DFT results

Crystal	Symmetry	Method	Result
Mg3Au2In4	I4/mmm	PBE	shear modulus G 11 GPa; E-modulus 31 GPa
TiMnNi2Sb2	I-42d	PBE	calculated E_g^dir 0.60 eV
Au5 Li3 Na8 O8	Amm2	r2SCANh	calculated E_g^dir 3.06 eV; density 5.68 g/cc
FeNi4Al3	Im-3m	PBE	bulk elastic modulus 165 GPa
Au1 Hg1 I3	Cc	r2SCAN+rVV10	bulk elastic modulus 12 GPa
F1 Si1 Y1	Cmcm	r2SCAN	ΔH_f -2.33 eV/atom
Ir1 W3	Pm-3n	r2SCAN	net magnetization 0.00 μB/atom
IrHg	P4/mmm	r2SCAN	net magnetization 0.17 μB/atom